Calculated properties

Q: What does DFT-r2SCAN give for Li4HgP2 in Pmn21?
A: The atomic volume is 15.6 Å3/atom.

Q: What does DFT-r2SCAN give for HgGaF₄ in P1̄?
A: The density ρ is 6.23 g cm⁻³, the energy relative to the most stable decomposition products is 17 meV per atom and the atomisation energy per atom is 3.51 eV per atom.

Q: What does DFT-HSE06 give for YAgTe2 in P3m1?
A: The atomic volume is 32.0 Å3/atom.

Task: estimate the DFT-r2SCAN result for InGaSe₃ in Cc.
Answer: density ρ 5.03 g cm⁻³, energy relative to the most stable decomposition products 14 meV per atom and atomisation energy per atom 3.26 eV per atom

Q: What does DFT-PBEsol give for Li₂BeSi in R3̄m?
A: The density ρ is 1.57 g cm⁻³ and the N(EF) is 0.11 per eV per atom.

Q: What does DFT-r2SCAN give for RbKSn₂O₃ in R3̄m (temperature: 300, carriers: holes, doping: 19)?
A: The AMSET input high-frequency relative permittivity is 4.6, the effective PO phonon energy ħω_PO is 17 meV and the longitudinal elastic constant supplied to AMSET is 62 GPa.

Q: What does DFT-r2SCAN give for TlSeH in Cmc2₁?
A: The enthalpy of formation is -0.23 eV per atom.

Task: estimate the r2SCANh result for PtSnS in Pmn2₁.
Answer: enthalpy of formation -0.68 eV per atom